Simulation summary

HSE06 on r2SCAN geometries gives an O atom (bonded to 2 In and 1 Ga; 2.97 Å from the defect) at an O vacancy holding two H (charge +2; as one H on metal and a hydroxyl; the missing O was bonded to 2 In and 1 Ga; nearest metals Ga at 1.8 Å, In at 2.1 Å, In at 3.0 Å, Ga at 3.7 Å and Ga at 3.7 Å) in glassy InGaZnO4 (remark: such values missed their lab check; a learned potential made the glass) a ¹⁷O quadrupole coupling constant (C_Q) of 5.55 MHz.